{"compound": "the aqueous cleavage of the In-O bond of In(OH)2(H2O)-OIn(OH)2(H2O) (a cluster model of In2O3) by H2PO4⁻", "system": "3 further explicit waters, etchant at 1 mol/L, a path on which the metal first binds the new group", "method": "ωB97M-V/SMD//B3LYP-D4", "remark": "this method missed its lab check; the metal has fewer neighbors than in many solids, so may react far more easily than its film; the metal may hold too few waters; ωB97M-V's barriers on metals are below measured ones; forms with a further bridge, which can be much lower, were left out", "Gibbs energy barrier at 25 °C (largest rise from the reactants or any minimum reached first) [kJ/mol]": 46.8, "log10 of the Eyring rate per bond in s⁻¹ (25 °C, 1 mol/L of etchant)": 4.6}
{"compound": "the aqueous cleavage of the Si-O bond of Si(OSiH3)3-OSiH3 (a cluster model of SiO2) by F⁻", "system": "3 further explicit waters, etchant at 1 mol/L, associative path", "method": "PBE0-D3(BJ)/SMD//B3LYP-D4", "remark": "this method missed its lab check", "Gibbs energy barrier at 25 °C (largest rise from the reactants or any minimum reached first) [kJ/mol]": 85.6, "log10 of the Eyring rate per bond in s⁻¹ (25 °C, 1 mol/L of etchant)": -2.2}
{"compound": "aqueous Si-N scission with F⁻ as the etching species (Si(OH)3-NHBH2 cluster for SiBN)", "system": "3 further explicit waters, etchant at 1 mol/L, associative path", "method": "ωB97M-V/SMD//B3LYP-D4", "remark": "this method missed its lab check; ωB97M-V's Si-N barriers are far below those from measured etch rates", "Gibbs energy barrier at 25 °C (largest rise from the reactants or any minimum reached first) [kJ/mol]": 95.2, "log10 of the Eyring rate per bond in s⁻¹ (25 °C, 1 mol/L of etchant)": -3.9, "log10 of the second-order Eyring rate constant per bond in L mol⁻¹ s⁻¹ (25 °C, dilute limit)": -3.9}
{"compound": "splitting of the silicon model compound SiH2(OH)-SiF3 at the Si-Si bond by the HF2⁻ anion in water", "system": "3 further explicit waters, etchant at 1 mol/L, an alternative to the lowest path found, associative path", "method": "DLPNO-CCSD(T)/CBS//B3LYP-D4 plus ωB97M-V/SMD solvation", "remark": "this method missed its lab check", "Gibbs energy barrier at 25 °C (largest rise from the reactants or any minimum reached first) [kJ/mol]": 35.7}
{"compound": "Si-H bond oxidation by aqueous HO2⁻ (SiGe cluster model Si(GeH3)(SiH3)2-H)", "system": "3 further explicit waters, etchant at 1 mol/L, an alternative to the lowest path found, one-step oxidation", "method": "ωB97M-V/SMD//B3LYP-D4", "remark": "this method missed its lab check; probably too high, as this functional overestimates saddles with a long O-O bond", "Gibbs energy barrier at 25 °C (largest rise from the reactants or any minimum reached first) [kJ/mol]": 100.0}
{"compound": "Ge-Te bond oxidation in an aqueous medium with Br2 as the oxidizing agent (GeTe represented by a GeH2(OH)-TeGeH3 cluster)", "system": "3 further explicit waters, etchant at 1 mol/L, multistep oxidation", "method": "LC-ωPBE-D3(BJ)/SMD//B3LYP-D4", "remark": "this method missed its lab check; rough, as its top isn't a saddle", "Gibbs energy barrier at 25 °C (largest rise from the reactants or any minimum reached first) [kJ/mol]": 43.8, "log10 of the Eyring rate per bond in s⁻¹ (25 °C, 1 mol/L of etchant)": 5.1}
{"compound": "HF2⁻-mediated Si–N bond breaking in the Si(OH)3-NHSiH3 cluster model of silicon nitride in water", "system": "3 further explicit waters, etchant at 1 mol/L, an alternative to the lowest path found, associative path", "method": "LC-ωPBE-D3(BJ)/SMD//B3LYP-D4", "remark": "this method missed its lab check; ωB97M-V's Si-N barriers are far below those from measured etch rates", "Gibbs energy barrier at 25 °C (largest rise from the reactants or any minimum reached first) [kJ/mol]": 68.0}
{"compound": "Si–Si bond cleavage in the silicon cluster model Si(SiH3)(OH)2-SiH3 by aqueous HO2⁻ with the O–O bond left intact", "system": "3 further explicit waters, etchant at 1 mol/L, an alternative to the lowest path found, associative path", "method": "ωB97M-V/SMD//B3LYP-D4", "remark": "this method missed its lab check", "Gibbs energy barrier at 25 °C (largest rise from the reactants or any minimum reached first) [kJ/mol]": 26.9}